Simulation summary

Crystal & Symmetry & System & Functional & Remark & Result \\
\hline
ordered Zr₀.₂Ti₀.₈Se₂ & P3̄m1 & - & HSE06+D3(BJ) & - & density of states N(E) averaged over approximately EF ± 0.4 eV 0.124 states/eV per atom \\
monoclinic fergusonite lutetium niobate & - & gold at the niobium position (Au_Nb), substituted fraction x = 1/4 & r2SCAN+rVV10 & - & substitution energy E_sub 12.1 eV \\
Al₄P₃N & Pm3̄m & - & PET-OMAD-S (machine-learned potential) & - & Voigt–Reuss–Hill shear modulus 63.09 GPa; VRH-averaged elastic modulus E 164.0 GPa; highest Γ-point phonon frequency of the simulation cell 415.9 cm^-1; VRH Poisson's ratio 0.300; polycrystalline longitudinal sound velocity 8.398 km/s; isotropic aggregate VS 4.490 km/s \\
Ba3ZrCr2O9 & P-3m1 & neutral Ba vacancy (site 1 of 2), 30-atom cell & HISS & - & total spin moment per cell 6 Bohr magnetons; maximum atom-resolved spin moment 2.326 Bohr magnetons \\
VMg₂Br₆ & C2/m & free-standing 2D crystal, 2-layer-thick film & rev-vdW-DF2 & - & ionisation energy 4.9 eV \\
GaIn₅P₄Sb₂ & Cm & - & DFT (PBEsol) & - & mixing energy relative to Ga₃P₂Sb and In₃P₂Sb in the Cm structure 6.096 meV per atom \\
Cu3Au-type SnPt₃ & - & aluminum at the platinum position (Al_Pt), substituted fraction x = 1/24 & hybrid DFT (HSE06) & - & density of states N(E) averaged over approximately EF ± 0.4 eV 0.248 states/eV per atom \\
Ag₂SrSeTe (112̄0) & P3m1 & d_slab = 4.5 Å & MACE-MPA-0 (machine-learned potential) & - & surface formation energy 0.3 J m-2 \\
Ga2GeO5 & C2/c & - & MACE-MPA-0 (machine-learned potential) & - & bulk modulus 145 GPa \\
Ti4V2C3N3 & P3m1 & neutral C interstitial, 48-atom cell, from the pure elements & DFT (PBEsol) & - & formation enthalpy 5.5 eV \\
SbVO₄ & P2₁/c & - & DFT (PBEsol) & not the ground state & frequency of the lowest Γ-point optical mode (negative values denote imaginary frequencies) 128.2 cm^-1 \\
InAg₈ (100) & I4/mmm & d_slab = 4.3 Å & DFT (r2SCAN) & doubtful & density of states N(E) averaged over approximately EF ± 0.2 eV 0.229 states/eV per atom \\